DFT results

[PBEsol] zinc-blende AlAs [F-43m], -3% biaxial strain in the (001) plane: lowest optical phonon frequency at Γ (imaginary shown as negative) = 363.3 cm-1, one-third of the trace of the high-frequency dielectric tensor = 9.516; vs lab value: unstrained AlAs (F-43m): electronic permittivity 8.5
[MACE-MPA-0 (machine-learned potential)] ordered Sn0.2Si0.8C [#44]: lowest optical phonon frequency at Γ (imaginary shown as negative) = 141.7 cm-1
[PET-MAD-S 1.6 (machine-learned potential)] CsCl-type RuSi [Pm-3m], +3% biaxial strain in the (110) plane: lowest optical phonon frequency at Γ (imaginary shown as negative) = 147.7 cm-1
[PET-OMat-S (machine-learned potential)] ScCuCdAl [#216]: lowest optical phonon frequency at Γ (imaginary shown as negative) = 116.2 cm-1
[SevenNet-l3i5 (machine-learned potential)] Cu6PbGa [#25]: lowest optical phonon frequency at Γ (imaginary shown as negative) = 52.52 cm-1
[MACE-MPA-0 (machine-learned potential)] CaSnTi2O6 [#123]: lowest optical phonon frequency at Γ (imaginary shown as negative) = -177.7 cm-1
[LDA] GaInAsSb [#160]: lowest optical phonon frequency at Γ (imaginary shown as negative) = 42.34 cm-1
[vdW-DF-cx] Li3La [#225]: lowest optical phonon frequency at Γ (imaginary shown as negative) = 199.2 cm-1
[PET-MAD-S 1.6 (machine-learned potential)] Li2InN [#63] (remark: doubtful: it relaxed to a cell whose proportions differ from the given one's by over 8%): lowest optical phonon frequency at Γ (imaginary shown as negative) = 36.24 cm-1
[rigid-ion Morse (force field)] cuprite (Cu2O), strained +1.5% in shear between [001] and [110]: lowest optical phonon frequency at Γ (imaginary shown as negative) = -35.43 cm-1
[SevenNet-0 (machine-learned potential)] KLaZr2O6 [#123]: lowest optical phonon frequency at Γ (imaginary shown as negative) = -82.75 cm-1
[PBE] Sr2LaNbO6 [P4/mmm]: lowest optical phonon frequency at Γ (imaginary shown as negative) = -283.2 cm-1
[PBEsol] AuScAg2 [#225], at the lattice parameters of AuScZn2: lowest optical phonon frequency at Γ (imaginary shown as negative) = 164.7 cm-1
[SevenNet-l3i5 (machine-learned potential)] SrCePdO4 [I4mm]: lowest optical phonon frequency at Γ (imaginary shown as negative) = -138.3 cm-1
[MACE-MPA-0 (machine-learned potential)] Pb2ZrTiO6 [#25], +1% (001) biaxial strain, out-of-plane dimension fixed (remark: doubtful: it relaxed to a cell whose proportions differ from the given one's by over 8%): lowest optical phonon frequency at Γ (imaginary shown as negative) = 36.47 cm-1
[PBEsol] Pb2HfTiO6 [#99]: lowest optical phonon frequency at Γ (imaginary shown as negative) = 40.05 cm-1